Simulation summary

HfZrS4 in C2/m by PET-OMat-S (machine-learned potential) (remark: doubtful: it includes the strain energy of another functional's geometry) -> E_form -1.55 eV atom⁻¹
WSnS4 in Imma by DFT (r2SCAN) -> E_form -0.52 eV atom⁻¹
chalcopyrite AgInSe2 in I-42d by PBE+D3 (remark: doubtful: it includes the strain energy of another functional's geometry) -> E_form -0.42 eV atom⁻¹ [experimental value: formation enthalpy -241.8 kJ/mol]
Ca2SbCl in P3m1 by DFT (PBEsol) -> E_form -1.48 eV atom⁻¹
Mg2Pb in Fm-3m by MACE-MPA-0 (machine-learned potential) -> E_form -0.05 eV atom⁻¹ [experimental value: formation enthalpy -52.72 kJ/mol, or -0.1821 eV/atom (antifluorite, 300 K)]
BaSrCuO3 in Imm2 by DFT (PBE) -> E_form -2.13 eV atom⁻¹
SnSi5C6 in P3m1 by DFT (r2SCAN) (remark: doubtful: it includes the strain energy of another functional's geometry) -> E_form -0.05 eV atom⁻¹
marcasite FeTe2 by DFT (r2SCAN) (remark: doubtful: it includes the strain energy of another functional's geometry) -> E_form -0.07 eV atom⁻¹ [experimental value: formation enthalpy -17.3 kcal/mol (ε, 298 K)]